First-principles data

MACE-MPA-0 (machine-learned potential) run on Sc3Pd2Ni (P4/mmm, #123), -3% uniaxial strain along [110] finished: atomic volume = 17 Å^3/atom
HSE06 run on PtGeS2Se (C2/m, #12) finished: computed VBM–CBM gap = 1.6 eV